tetragonal BeCu2GeS4 in I-42m by r2SCAN meta-GGA => band gap pressure coefficient 27.3 meV/GPa, theoretical band gap volume deformation potential -2.42 eV, theoretical direct-gap volume deformation potential aV -3.20 eV, modulus of hydrostatic compression 88.7 GPa
Sc2SnSe4 in Fd-3m by r2SCAN+rVV10 => band gap pressure coefficient -70.8 meV/GPa, theoretical band gap volume deformation potential 3.92 eV, theoretical direct-gap volume deformation potential aV 3.16 eV, modulus of hydrostatic compression 55.4 GPa